First-principles data

crystal & case & method & remark & C_Q(⁷¹Ga) [MHz] \\
\hline
amorphous Ga-Zn-O with Ga:Zn = 5:1 & Ga atom (bonded to 5 O at 1.79 to 2.08 Å), sample 4, generated by quenching, no defect introduced & LAK on r2SCAN geometries & such values missed their lab check; a learned potential made the glass & -11.6 \\
amorphous Ga-Zn oxide (Ga:Zn = 1:1) & Ga atom (bonded to 4 O; to 5 O without the defect; 2.83 Å from the defect) at an O vacancy with one H 3.9 Å away (charge -1; as H on metal; the missing O was bonded to 3 Ga; the metals nearest to the vacant site are Ga at 1.3 Å, Ga at 1.5 Å, Zn at 1.8 Å, Zn at 3.2 Å and Zn at 3.3 Å) & HSE06 on r2SCAN geometries & such values missed their lab check; a learned potential made the glass; metals trap two of the electrons & 13.0 \\